DFT results

surface obtained by adding 8.9 O atoms per nm² to bare Al(110), recoil ejection of Al from the surface, out-of-plane outward kick to Al, recoil energy 15.51 eV, surface bonds 2 Al-Al and 4 Al-O, 0.49 Å below the highest atom, 0.90 nm² cell, T 0 K, one MD run
functional: r2SCAN molecular dynamics
normal component of the Al kinetic energy after 46.45 fs: 3.80 eV
normal component of the Al kinetic energy after 55.45 fs: 3.06 eV
normal component of the Al kinetic energy after 67.5 fs: 2.44 eV
normal component of the Al kinetic energy after 80.78 fs: 2.07 eV
normal component of the Al kinetic energy after 92.54 fs: 1.88 eV